{"formula": "Ta-V-Rh compound Ta2VRh", "sg": "Fm-3m, No. 225", "xc": "DFT-r2SCAN", "magnetic moment per atom [Bohr magnetons per atom]": 0.0}